CaCu3Ge [P4mm]; GGA-PBEsol; resistivity times mean free path, ρλ (in the basal plane): 11.81 10⁻¹⁶ Ω m²; resistivity times mean free path, ρλ (along c): 7.332 10⁻¹⁶ Ω m²; Poisson's ratio (Hill average): 0.331; longitudinal speed of sound in a polycrystal: 4.604 km/s; transverse speed of sound in a polycrystal: 2.314 km/s; elastic Debye temperature: 303.0 K
VTa3 [P4/mmm]; r²SCAN; resistivity times mean free path, ρλ (in the basal plane): 4.326 10⁻¹⁶ Ω m²; resistivity times mean free path, ρλ (along c): 4.148 10⁻¹⁶ Ω m²
CaCu2SiP [I4mm]; GGA-PBEsol; resistivity times mean free path, ρλ (in the basal plane): 17.61 10⁻¹⁶ Ω m²; resistivity times mean free path, ρλ (along c): 19.05 10⁻¹⁶ Ω m²; Poisson's ratio (Hill average): 0.231; longitudinal speed of sound in a polycrystal: 6.319 km/s; transverse speed of sound in a polycrystal: 3.736 km/s; elastic Debye temperature: 496.6 K
TaAg2In [P4mm], in the ZrAg2In lattice; GGA-PBEsol; resistivity times mean free path, ρλ (in the basal plane): 12.85 10⁻¹⁶ Ω m²; resistivity times mean free path, ρλ (along c): 14.42 10⁻¹⁶ Ω m²